First-principles data

a-In–Ga–Zn–O with cation ratio In:Ga:Zn = 1:4:1, Ga atom (bonded to 4 O; 2.29 Å from the defect) at interstitial H (charge +1; as a hydroxyl; nearest metals Ga at 2.3 Å, Ga at 2.4 Å, Zn at 2.5 Å, Zn at 2.6 Å and Ga at 3.1 Å) by DFT (r2SCAN) (remark: not checked against measurements; a learned potential made the glass; without the cell's charged background, about 0.2 eV higher per unit of positive charge; with the core hole its sign may differ) -> initial-state Ga 1s core-level shift (CLS) from the mean Ga binding energy in the defect-free film 0.38 eV, Ga 1s BE shift (initial state only, same atom, defective minus pristine) 0.40 eV
amorphous Ga-Zn oxide (Ga:Zn = 1:1), Ga atom (bonded to 5 O; 3.89 Å from the defect) at an O vacancy holding two H (charge 0; as two H on metals; the missing O was bonded to 2 Ga and 1 Zn; nearest metals Ga at 1.8 Å, Ga at 1.9 Å, Zn at 2.4 Å, Zn at 2.6 Å and Ga at 3.4 Å) by DFT (r2SCAN) (remark: not checked against measurements; a learned potential made the glass; includes a lasting rearrangement of the glass; with the core hole its sign may differ) -> initial-state Ga 1s core-level shift (CLS) from the mean Ga binding energy in the defect-free film -0.08 eV, Ga 1s BE shift (initial state only, same atom, defective minus pristine) 0.01 eV
amorphous In-Ga-O with In:Ga = 1:5, Ga atom (bonded to 5 O; 3.12 Å from the defect) at interstitial H (charge -1; as H on metal; nearest metals Ga at 1.6 Å, Ga at 1.7 Å, Ga at 2.7 Å, Ga at 3.1 Å and Ga at 3.1 Å) by DFT (r2SCAN) (remark: not checked against measurements; a learned potential made the glass; usually not the lowest form at this charge; without the cell's charged background, about 0.2 eV higher per unit of positive charge; with the core hole its sign may differ) -> initial-state Ga 1s core-level shift (CLS) from the mean Ga binding energy in the defect-free film -0.41 eV, Ga 1s BE shift (initial state only, same atom, defective minus pristine) -0.20 eV
amorphous Ga-Zn oxide (Ga:Zn = 2:1), Ga atom (bonded to 4 O; 3.19 Å from the defect) at interstitial H (charge -1; as H on metal; nearest metals Ga at 1.5 Å, Ga at 2.5 Å, Ga at 2.8 Å, Ga at 3.0 Å and Ga at 3.1 Å) by DFT (r2SCAN) (remark: not checked against measurements; a learned potential made the glass; usually not the lowest form at this charge; without the cell's charged background, about 0.2 eV higher per unit of positive charge; with the core hole its sign may differ) -> initial-state Ga 1s core-level shift (CLS) from the mean Ga binding energy in the defect-free film 0.10 eV, Ga 1s BE shift (initial state only, same atom, defective minus pristine) 0.07 eV